Simulation summary

- CmPd3 [Pm-3m], (111) surface, 7.1 Å film: DFT-LDA (remark: not the ground state) net spin moment 1.77 μB per atom
- cubic AtBaNaO$_{6}$Sr [F-43m]: DFT (PBEsol) (remark: doubtful) direction-averaged hole mass m$_{h}$ (harmonic mean) 1.444 m_e
- cubic GeMg$_{4}$O$_{8}$Si [F-43m]: AM05 volume per atom 9.8 Å3/atom
- monoclinic CaGa$_{4}$ [C2/m], (010) surface plane, 9.1 Å film: r2SCAN+SOC workfunction 4.07 eV
- hexagonal La$_{3}$NiPd$_{2}$Sn$_{3}$ [P-62m], (10-10) surface plane, 19.7 Å film: DFT (r2SCAN) workfunction 2.66 eV
- orthorhombic AgAuK$_{2}$O$_{4}$ [Amm2], (010) surface plane, 10.7 Å film: r2SCAN+D3(BJ)-ATM E$_{vac}$ − E$_{CBM}$ 3.61 eV
- monoclinic As$_{6}$Ga$_{4}$In$_{3}$P [Cm], arsenic-site germanium (GeAs) (site 5 of 6), 5.56% Ge: DFT (r2SCAN) (remark: doubtful: the k-mesh, or the interpolation on it, may be too coarse) mean dopant-site bond length (CN = 4) 2.528 Å
- Ta2PtAl3 [R-3m], neutral Pt vacancy, 24-atom cell: HISS mean density of states in a window of roughly ±0.4 eV centred on E$_{F}$ 0.354 states/eV per atom